Simulation summary

At the GGA-PBEsol level, Zr3C2As (space group No. 194) shows a V/N of 14.9 Å³/atom. According to PET-MAD-S 1.6 (machine-learned potential), Ga3AlNSbAs2 (space group Pm) has a v_t (polycrystal) of 2.788 km s⁻¹ and a Debye temperature derived from elastic moduli of 337.0 K. According to GGA-PBEsol, FrAu2CuSe2 (space group No. 12) has a v_t (polycrystal) of 0.968 km s⁻¹ and a Debye temperature derived from elastic moduli of 102.8 K. According to HSE06, CaPbO2S (space group No. 99) (on the lattice of CaSnO2S) has a calculated E_g of 1.06 eV.